Calculated properties

tetragonal Sr4Au4BiSb (strontium gold bismuth antimonide) (No. 83)
functional: r²SCAN
DOS within ~0.4 eV of E_F: 0.478 states/eV per atom
excess enthalpy over a mechanical mixture of P4/mbm Sr2Au2Bi and P4/mbm Sr2Au2Sb: 1.994 meV/atom

hexagonal intermetallic Mg3ZnAl3 (No. 176), Sn dopant on an Al site (SnAl), 1 out of 12
functional: r²SCAN
a: 7.990 Å
unit-cell edge length c: 4.713 Å
mean dopant–neighbour distance over the 12 closest atoms: 3.014 Å
lattice volume change on a per-atom basis: 1.967 %

tetragonal Na2K2OBr2 (No. 139)
functional: GGA-PBEsol
single-crystal elastic constant C44: 8.05 GPa
highest Gamma-point phonon wavenumber of the calculated cell: 402.9 1/cm
ν (Hill average): 0.286
longitudinal sound speed in the polycrystalline material: 3.544 km s⁻¹
transverse elastic wave velocity in the polycrystal: 1.940 km s⁻¹
Debye temperature derived from elastic moduli: 212.8 K

orthorhombic InGa6P7 (indium gallium phosphide) (No. 44), neutral vacancy on the P sublattice (VP) (site 3 of 4), 28-atom supercell, referenced to the pure elements
functional: GGA-PBEsol
E_f: 2.73 eV